{"compound": "MgHfIrRh", "space_group": "F-43m", "method": "DFT-HSE06", "computed band gap [eV]": 0.00}
{"compound": "P2Se3", "space_group": "P-3m1", "method": "HSE03", "computed band gap [eV]": 0.39}
{"compound": "AlBAs2", "space_group": "R3m", "system": "[1-100] axis strained by -3%, remaining dimensions unchanged", "method": "DFT-HSE06", "computed smallest direct gap [eV]": 1.393, "energy relative to the unstrained cell [meV/atom]": 9.784, "uniaxial stress, positive in tension [GPa]": -5.864}
{"compound": "Hf3NbAl2", "space_group": "C2/m", "method": "DFT-HSE06", "density of states within about 0.4 eV of the Fermi level [states/eV per atom]": 0.605}
{"compound": "Ga3Al2P4N", "space_group": "R3m", "method": "DFT-HSE06", "energy of formation [eV per atom]": -0.44}
{"compound": "LuGaO3", "space_group": "Imma", "method": "DFT-HSE06", "volume [Å³ per atom]": 10.9}
{"compound": "Ba2SrNa", "space_group": "F-43m", "method": "rev-vdW-DF2", "energy of formation [eV per atom]": 0.08}
{"compound": "HfMoV4", "space_group": "F-43m", "method": "DFT-HSE06", "computed band gap [eV]": 0.00}
{"compound": "PbSn4S5", "space_group": "R-3m", "method": "DFT-PBEsol", "volume [Å³ per atom]": 24.1}
{"compound": "AlNbO4", "space_group": "I41md", "method": "SOGGA", "computed smallest direct gap [eV]": 2.082}
{"compound": "SnPbO3", "space_group": "R3", "method": "SevenNet-0 (machine-learned potential)", "energy of formation [eV per atom]": -1.25}
{"compound": "GdCo2Si2", "space_group": "I4/mmm", "method": "mBEEF", "net moment [μB per atom]": 0.00}
{"compound": "CaCu2SiS2Se2", "space_group": "Fmm2", "method": "DFT-PBEsol", "remark": "doubtful: it relaxed to a cell whose proportions differ from the given one's by over 8%", "bulk modulus [GPa]": 65}
{"compound": "InGa5NPBi4", "space_group": "Pmm2", "method": "DFT-PBEsol", "volume [Å³ per atom]": 26.1}
{"compound": "LiAgIn2Se3Te", "space_group": "P1", "method": "vdW-DF-cx", "volume [Å³ per atom]": 28.9}
{"compound": "InAl4PAs4", "space_group": "R3m", "method": "DFT-PBEsol", "remark": "without LO-TO splitting", "top optical phonon [cm⁻¹]": 427}
{"compound": "WGe2", "space_group": "I4/mmm", "system": "-0.5% uniaxial strain along [110]", "method": "PET-MAD-S 1.6 (machine-learned potential)", "volume [Å³ per atom]": 15.0}
{"compound": "Ti2Ta5Nb", "space_group": "I4/mmm", "method": "PET-OMAD-S (machine-learned potential)", "bulk modulus [GPa]": 153}
{"compound": "TiTaC2", "space_group": "R3m", "method": "DFT-r2SCAN", "volume [Å³ per atom]": 10.9}
{"compound": "CaMgC4", "space_group": "Cmmm", "method": "DFT-r2SCAN", "highest zone-centre vibration of the computed cell [cm⁻¹]": 1989}
{"compound": "Al4N3P", "space_group": "P3m1", "system": "pressurized to 3 GPa", "method": "DFT (LDA)", "computed band gap [eV]": 0.00}
{"compound": "Hf3Pd3Cu2AuIn3", "space_group": "Imm2", "method": "vdW-DF2", "volume [Å³ per atom]": 19.2}
{"compound": "6H-SiC", "space_group": "P63mc", "lab value": "SiC (3C, F-43m): smallest direct gap = 6.0 eV (298 K)", "method": "evGW0@r2SCAN", "computed smallest direct gap [eV]": 4.193}
{"compound": "PtCu4", "space_group": "I4/m", "method": "DFT-r2SCAN", "volume [Å³ per atom]": 12.3}